[GGA-PBEsol] orthorhombic HfNbTi2O8 (C222, #21), neutral oxygen-site vacancy (next to 1 Hf, 1 Nb and 1 Ti), 36-atom supercell, elemental reference states (remark: doubtful): defect formation enthalpy ΔH_f = 5.71 eV
[GGA-PBEsol] tetragonal MgY2Cu2 (P4/mbm, #127), neutral magnesium-site vacancy, 30-atom supercell, elemental reference states: defect formation enthalpy ΔH_f = 1.64 eV
[r²SCAN] monoclinic Sc4InAlN6 (Pm, #6), neutral nitrogen-site vacancy (next to 2 Al, 1 In and 3 Sc), 24-atom supercell, elemental reference states: defect formation enthalpy ΔH_f = 3.42 eV
[GGA-PBEsol] trigonal Ga6As5Sb (P3m1, #156), neutral arsenic-site vacancy (site 5 of 5), 36-atom supercell, elemental reference states (remark: doubtful): defect formation enthalpy ΔH_f = 2.76 eV
[PET-OMat-S (machine-learned potential)] Hf3Zr3GaBi2 (P-62m), neutral Zr vacancy, 27-atom cell, from the pure elements: defect formation enthalpy ΔH_f = 2.27 eV
[HSE] Ga5AlP3Sb3 (Pmm2), neutral Ga-on-Sb antisite (site 3 of 3), 24-atom cell, from the pure elements (remark: doubtful: it includes the strain energy of another functional's geometry): defect formation enthalpy ΔH_f = 1.28 eV
[r2SCAN+rVV10] Cd5HgTe6 (R3), neutral Cd vacancy (site 1 of 3), 24-atom cell, from the pure elements (remark: doubtful: it includes the strain energy of another functional's geometry): defect formation enthalpy ΔH_f = 2.94 eV
[r2SCAN+D3(BJ)-ATM+SOC] cubic PtGaGe (F-43m, #216), neutral gallium-site vacancy, 24-atom supercell, elemental reference states (remark: doubtful): defect formation enthalpy ΔH_f = 1.72 eV
[vdW-DF2] ErPd2In (Fm-3m), neutral In-on-Er antisite, 32-atom cell, from the pure elements (remark: doubtful: it includes the strain energy of another functional's geometry): defect formation enthalpy ΔH_f = 1.15 eV
[PET-MAD-S 1.6 (machine-learned potential)] orthorhombic Zr2Zn3Ga3 (Pmmm, #47), neutral zinc-site vacancy (site 1 of 3), 32-atom supercell, elemental reference states: defect formation enthalpy ΔH_f = 1.27 eV
[HSE] TiTa5Al2C4 (P-3m1), neutral Al vacancy, 48-atom cell, from the pure elements (remark: doubtful: it includes the strain energy of another functional's geometry): defect formation enthalpy ΔH_f = 3.66 eV
[WC] rhombohedral ordered In0.5Ga0.5MnO3 (R3, #146), neutral indium-site vacancy, 40-atom supercell, elemental reference states (remark: doubtful: it includes the strain energy of another functional's geometry): defect formation enthalpy ΔH_f = 2.39 eV